PBEsol predicts that (Ca, Hf) co-substituted perovskite BaTiO<sub>3</sub> (6 Ca on Ba sites and 6 Hf on Ti sites per 8 formula units) (single quasi-random supercell, zero stress) (remark: not checked against measurements; the perovskite cell's tilts and polarity may come from its cation order) has an excess energy over a mechanical mixture of 0.25 perovskite BaTiO<sub>3</sub> and 0.75 perovskite CaHfO<sub>3</sub> of 135.4 meV per formula unit.